{"formula": "amorphous Ga-Zn oxide (Ga:Zn = 1:5)", "case": "Zn atom (neighbours O at 1.90, 1.91 and 1.98 Å; nearest metal Zn at 3.03 Å; 3.19 Å from the defect) at interstitial H (charge +1; as a hydroxyl; nearest metals Zn at 2.5 Å, Zn at 2.6 Å, Zn at 2.6 Å, Zn at 2.7 Å and Zn at 2.7 Å)", "xc": "HSE06 ΔSCF on r2SCAN geometries", "remark": "not checked against measurements; a learned potential made the glass; includes a lasting rearrangement of the glass; without the cell's charged background, about 0.2 eV higher per unit of positive charge", "core-level Zn 2p binding-energy shift (relative to its element's mean in the defect-free film) [eV]": 0.83}
{"formula": "a-GaZnO (Ga:Zn = 1:2)", "case": "Zn atom (with a share of the trapped electrons; neighbours O at 1.93, 1.95 and 2.47 Å; nearest metal Zn at 2.51 Å; 1.41 Å from the defect) at an O vacancy (charge 0; the missing O was bonded to 1 Ga and 3 Zn; nearest metals Zn at 1.4 Å, Zn at 1.8 Å, Zn at 1.8 Å, Ga at 3.2 Å and Zn at 3.2 Å)", "xc": "HSE06 ΔSCF on r2SCAN geometries", "remark": "not checked against measurements; a learned potential made the glass; includes a lasting rearrangement of the glass", "core-level Zn 2p binding-energy shift (relative to its element's mean in the defect-free film) [eV]": -0.15}
{"formula": "a-GaZnO (Ga:Zn = 2:1)", "case": "Zn atom (neighbours O at 1.97, 2.00 and 2.02 Å; H at 1.69 Å; nearest metal Zn at 2.91 Å; 1.69 Å from the defect) at an O vacancy holding one H (charge -1; as H on metal; the missing O was bonded to 2 Ga and 2 Zn; nearest metals Ga at 1.8 Å, Zn at 2.1 Å, Zn at 2.1 Å, Ga at 2.4 Å and Ga at 3.3 Å)", "xc": "LAK ΔSCF on r2SCAN geometries", "remark": "not checked against measurements; a learned potential made the glass; metals trap two of the electrons; includes a lasting rearrangement of the glass; without the cell's charged background, about 0.2 eV higher per unit of positive charge", "core-level Zn 2p binding-energy shift (relative to its element's mean in the defect-free film) [eV]": 0.43}
{"formula": "InGaZnO₄ in the amorphous phase", "case": "Zn atom (with a share of the trapped electrons; neighbours O at 1.98, 2.01 and 2.10 Å; nearest metal Ga at 2.50 Å; 1.64 Å from the defect) at an O vacancy with one H 2.2 Å away (charge -1; as H on metal; the missing O was bonded to 1 Ga and 2 Zn; the metals nearest to the vacant site are Zn at 1.6 Å, Ga at 1.7 Å, Zn at 1.7 Å, Zn at 2.7 Å and Zn at 3.3 Å)", "xc": "LAK ΔSCF on r2SCAN geometries", "remark": "not checked against measurements; a learned potential made the glass; it may ionize in a larger cell; metals trap two of the electrons, and in HSE06 such forms are almost never as stable as charge +1; without the cell's charged background, about 0.2 eV higher per unit of positive charge", "core-level Zn 2p binding-energy shift (relative to its element's mean in the defect-free film) [eV]": 0.08}